LiBe3BO5 (space group Pmn21) by derived from r²SCAN and from diffusion Monte Carlo on cohesion (with LDA's fixed nodes) -> E_coh/V (DMC) 0.865 eV/Å³